{"compound": "monoclinic ZnCdPb₆Se₈", "space_group": "P2/m", "system": "under biaxial strain of +3% in the (001) plane", "method": "PET-OMAD-S (machine-learned potential)", "volume per atom [Å3/atom]": 27}